Relaxed structures from a DFT study of MoO2Br2 adsorbed on Si-terminated Mo3Si(110) precovered with 16.3 O per nm²

They can include metastable forms and reference structures, such as a clean host or a free molecule. Learned potentials proposed many of the starting structures, and made any amorphous part.

A slab (Br2Mo49O24Si24, net moment 0.8 μB), relaxed in rev-vdW-DF2 with the first 32 atoms held:
99
Lattice="11.9807 0 0 -3.9936 11.2955 0 0 0 25" pbc="T T F"
Si 5.99 0 6
Si 9.984 1.412 6
Si 1.997 2.824 6
Si 5.99 4.236 6
Si -1.997 5.648 6
Si 1.997 7.06 6
Si 5.99 8.472 6
Si -1.997 9.884 6
Mo 0.499 0.706 6.865
Mo 3.494 0.706 6.865
Mo -0.499 3.53 6.865
Mo 8.486 3.53 6.865
Mo 4.493 6.354 6.865
Mo 7.488 6.354 6.865
Mo 0.499 9.178 6.865
Mo 3.494 9.178 6.865
Mo 7.987 0.706 7.729
Mo 5.99 2.118 7.729
Mo 3.994 3.53 7.729
Mo 1.997 4.942 7.729
Mo 0 6.354 7.729
Mo -1.997 7.766 7.729
Mo 7.987 9.178 7.729
Mo 5.99 10.589 7.729
Mo 1.498 2.118 8.594
Mo 10.483 2.118 8.594
Mo 6.489 4.942 8.594
Mo 9.485 4.942 8.594
Mo 2.496 7.766 8.594
Mo 5.491 7.766 8.594
Mo -1.498 10.589 8.594
Mo 1.498 10.589 8.594
Si -0.025 4.303 9.427
Si 3.979 5.61 9.439
Si 7.997 7.034 9.409
Si -0.024 8.513 9.437
Si 7.998 11.254 9.371
Si 4.02 1.38 9.451
Si 8.042 2.829 9.518
Si 4.023 9.932 9.498
Mo 2.524 3.576 10.32
Mo 1.476 6.328 10.296
Mo -2.547 9.119 10.332
Mo 6.536 0.736 10.443
Mo 5.476 3.47 10.351
Mo -1.469 6.4 10.39
Mo 6.531 9.201 10.379
Mo 9.471 0.632 10.452
Mo 0.001 2.182 10.915
Mo 5.961 6.281 11.025
Mo 3.979 7.724 11.038
Mo 1.995 9.154 11.063
Mo 2.033 0.719 11.195
Mo 0.005 10.629 11.306
Mo 10.104 3.604 11.393
Mo 7.957 4.976 11.366
O 10.91 0.768 12.008
Mo 0.66 4.882 12.036
Mo 8.311 7.683 11.954
Mo 4.365 2.134 12.059
Mo -0.385 7.905 12.071
Mo 7.563 2.216 12.176
Mo 3.315 4.828 12.187
Mo 4.464 10.216 12.267
Mo 7.129 10.029 12.626
O -3.043 10.994 12.756
O 1.366 8.606 13.03
O -0.878 9.661 13.009
O 4.764 0.256 13.111
O 2.585 1.477 13.071
O 9.442 2.536 13.119
O 7.31 4.014 13.122
Si -1.706 6.02 13.096
Si 1.176 2.373 13.173
O -1.076 4.522 13.21
Si 5.856 4.793 13.174
O 8.643 6.04 13.162
Si 2.569 7.497 13.18
Si 6.388 0.216 13.289
O 1.865 6.044 13.357
O 4.638 3.732 13.549
O 1.807 3.835 13.487
Si 5.087 7.4 13.477
Si 10.504 1.381 13.57
O 5.746 8.91 13.561
O 8.494 8.781 13.725
Si -2.28 9.92 13.77
O 6.915 1.608 13.948
O -0.934 7.177 13.918
O 3.244 10.259 13.851
O 5.952 11.272 14.088
O -0.046 1.909 14.21
O 5.882 6.115 14.19
O 3.691 7.546 14.381
O -2.071 10.451 15.294
Br 3.704 2.071 16.271
Br 1.196 9.965 16.425
Mo -0.9 11.086 16.628
O -1.399 10.906 18.213

A slab (Br2Mo49O24Si24, net moment 0.8 μB), relaxed in rev-vdW-DF2 with the first 32 atoms held:
99
Lattice="11.9807 0 0 -3.9936 11.2955 0 0 0 25" pbc="T T F"
Si 5.99 0 6
Si 9.984 1.412 6
Si 1.997 2.824 6
Si 5.99 4.236 6
Si -1.997 5.648 6
Si 1.997 7.06 6
Si 5.99 8.472 6
Si -1.997 9.884 6
Mo 0.499 0.706 6.865
Mo 3.494 0.706 6.865
Mo -0.499 3.53 6.865
Mo 8.486 3.53 6.865
Mo 4.493 6.354 6.865
Mo 7.488 6.354 6.865
Mo 0.499 9.178 6.865
Mo 3.494 9.178 6.865
Mo 7.987 0.706 7.729
Mo 5.99 2.118 7.729
Mo 3.994 3.53 7.729
Mo 1.997 4.942 7.729
Mo 0 6.354 7.729
Mo -1.997 7.766 7.729
Mo 7.987 9.178 7.729
Mo 5.99 10.589 7.729
Mo 1.498 2.118 8.594
Mo 10.483 2.118 8.594
Mo 6.489 4.942 8.594
Mo 9.485 4.942 8.594
Mo 2.496 7.766 8.594
Mo 5.491 7.766 8.594
Mo -1.498 10.589 8.594
Mo 1.498 10.589 8.594
Si 4.022 1.369 9.448
Si -0.01 4.312 9.403
Si 3.977 5.63 9.425
Si 7.99 7.035 9.417
Si -0.016 8.498 9.427
Si 7.999 11.255 9.372
Si 8.033 2.824 9.508
Si 4.029 9.951 9.473
Mo 5.487 3.456 10.341
Mo 2.572 3.553 10.305
Mo -2.545 9.124 10.338
Mo 6.54 0.734 10.446
Mo 1.472 6.327 10.397
Mo -1.482 6.4 10.384
Mo 6.537 9.206 10.385
Mo 9.47 0.641 10.457
Mo 0.032 2.175 10.925
Mo 5.952 6.28 11.039
Mo 4.027 7.784 10.99
Mo 1.981 9.203 11.02
Mo 2.025 0.728 11.228
Mo -0.008 10.642 11.339
Mo 10.032 3.576 11.359
Mo 7.957 4.966 11.37
O 10.917 0.772 12.011
Mo 4.372 2.109 12.046
Mo 0.533 4.657 11.954
Mo 8.313 7.696 11.967
Mo 3.363 4.799 12.144
Mo -0.436 7.951 12.062
Mo 7.559 2.205 12.183
Mo 4.452 10.194 12.255
O 1.851 6.189 12.642
Mo 7.118 10.023 12.647
O -3.059 11.021 12.798
Si 2.607 7.632 13.05
O 1.33 8.647 13.019
O -0.906 9.673 13.048
O 4.75 0.255 13.134
O 2.582 1.545 13.109
O 9.435 2.498 13.12
O 7.3 4.006 13.133
Si -1.718 6.005 13.054
Si 1.207 2.461 13.239
O -1.129 4.49 13.197
Si 5.87 4.819 13.188
O 8.635 6.043 13.172
Si 6.38 0.193 13.282
O 4.632 3.744 13.496
O 1.772 3.976 13.541
Si 5.098 7.351 13.462
Si 10.53 1.379 13.581
O 5.692 8.893 13.574
O 8.483 8.787 13.753
Si -2.308 9.943 13.806
O 3.24 10.231 13.849
O 6.918 1.579 13.949
O -0.871 7.117 13.873
O 6.034 11.264 14.135
O -0.037 1.959 14.221
O 5.875 6.098 14.256
O 3.619 7.38 14.304
O -2.088 10.466 15.33
Br 3.627 2.138 16.298
Br 1.204 10.078 16.453
Mo -0.93 11.135 16.662
O -1.407 10.953 18.254

A slab (Mo48O22Si24), relaxed in rev-vdW-DF2 with the first 32 atoms held:
94
Lattice="11.9807 0 0 -3.9936 11.2955 0 0 0 25" pbc="T T F"
Si 5.99 0 6
Si 9.984 1.412 6
Si 1.997 2.824 6
Si 5.99 4.236 6
Si -1.997 5.648 6
Si 1.997 7.06 6
Si 5.99 8.472 6
Si -1.997 9.884 6
Mo 0.499 0.706 6.865
Mo 3.494 0.706 6.865
Mo -0.499 3.53 6.865
Mo 8.486 3.53 6.865
Mo 4.493 6.354 6.865
Mo 7.488 6.354 6.865
Mo 0.499 9.178 6.865
Mo 3.494 9.178 6.865
Mo 7.987 0.706 7.729
Mo 5.99 2.118 7.729
Mo 3.994 3.53 7.729
Mo 1.997 4.942 7.729
Mo 0 6.354 7.729
Mo -1.997 7.766 7.729
Mo 7.987 9.178 7.729
Mo 5.99 10.589 7.729
Mo 1.498 2.118 8.594
Mo 10.483 2.118 8.594
Mo 6.489 4.942 8.594
Mo 9.485 4.942 8.594
Mo 2.496 7.766 8.594
Mo 5.491 7.766 8.594
Mo -1.498 10.589 8.594
Mo 1.498 10.589 8.594
Si 7.981 11.267 9.334
Si 4.037 1.388 9.442
Si -0.03 4.309 9.427
Si 3.98 5.612 9.434
Si 8.011 7.059 9.414
Si -0.043 8.514 9.446
Si 8.044 2.823 9.514
Si 4.014 9.928 9.498
Mo 2.531 3.582 10.312
Mo 1.468 6.327 10.3
Mo 6.543 0.73 10.445
Mo 5.482 3.466 10.357
Mo -1.487 6.421 10.404
Mo -2.568 9.189 10.424
Mo 6.509 9.204 10.373
Mo 9.475 0.621 10.46
Mo 0.007 2.178 10.908
Mo 5.973 6.281 11.022
Mo 3.981 7.71 11.038
Mo 2.046 0.744 11.095
Mo 1.995 9.142 11.073
Mo 0.033 10.626 11.299
Mo 10.107 3.596 11.39
Mo 7.964 4.953 11.377
O 10.952 0.758 12.017
Mo 4.357 2.107 12.047
Mo 0.66 4.845 12.023
Mo 8.274 7.615 11.971
Mo -0.387 7.925 12.099
Mo 7.567 2.203 12.177
Mo 3.312 4.807 12.193
O -2.96 10.637 12.182
Mo 4.45 10.212 12.263
Mo 7.135 10.043 12.618
O 1.372 8.582 13.038
O -0.859 9.673 12.958
O 4.773 0.272 13.11
O 2.517 1.35 13.055
O 9.446 2.527 13.117
O 7.304 3.997 13.126
Si -1.695 5.997 13.093
Si 1.178 2.325 13.168
O -1.062 4.502 13.213
Si 5.842 4.76 13.173
O 8.655 6.006 13.192
Si 2.566 7.463 13.186
Si 6.39 0.211 13.312
O 1.858 6.01 13.356
O 4.621 3.705 13.548
O 1.819 3.783 13.473
Si 5.084 7.391 13.482
Si 10.494 1.362 13.558
O 8.467 8.779 13.61
O 5.754 8.889 13.554
O -0.926 7.165 13.906
Si -2.249 10.036 13.89
O 3.232 10.244 13.858
O 6.933 1.602 13.951
O 5.896 11.239 14.011
O -0.042 1.833 14.198
O 5.881 6.094 14.167
O 3.689 7.522 14.382
